DFT results

r²SCAN+U gives a (01-12)-oriented α-iron(III) oxide surface (#167) (top layer O, then Fe) a local magnetic moment of the topmost Fe atoms of 3.73 μ_B. DFT (r2SCAN) gives a (100)-oriented cubic GaCoFeTa surface (#216) (top layer a half layer of FeCo, then TaGa) a local magnetic moment of the topmost Co atoms of 1.51 μ_B and a local magnetic moment of the topmost Fe atoms of 2.90 μ_B. r²SCAN+rVV10 gives a (111)-oriented triclinic C16H20CoN14S2 surface (#2) (top layer S (out of HNS), then CH, HN (out of HNS) and CH2) a local magnetic moment of the topmost Co atoms of 2.54 μ_B. DFT (r2SCAN) predicts that a (101)-oriented marcasite-type chromium diantimonide surface (top layer Sb, then Cr) has a local magnetic moment of the topmost Cr atoms of 3.44 μ_B.